First-principles data

At the r2SCAN+rVV10 level, Rh(111) under a methylated silica monolayer that faces it with 4 metal-bound oxygens per Si8O12 cell (a proxy for a low-k dielectric) (remark: an idealized interface) shows a shortest Rh-O distance of 2.13 Å, a shortest Rh-Si distance of 3.25 Å, a work function including the monolayer's own dipole of 3.89 eV and a Bader charge of the monolayer per cell of -2.25 e.

At the ωB97X-D3(BJ) level, gaseous RhO(OH) (name: hydroxooxorhodium) shows a minimum Rh–O distance between central atom and ligand of 1.659 Å, a longest centre–ligand distance r_max(Rh–O) of 1.873 Å and a θ(O–Rh–O) of 141 °.

According to ωB97X-D3(BJ), gaseous Rh(OMe)2⁻ (triplet, rearranged, anion of: dimethoxorhodium) has a shortest Rh–O distance of 1.962 Å.